Simulation summary

Crystal, Symmetry, Theory, Ionization energy [eV]
perovskite PdLaO₃(1 0 0) surface, -, r²SCAN, 5.39
ordered Hg₀.₇₅Cd₀.₂₅Te(1 0 0) surface, #215, r²SCAN, 5.34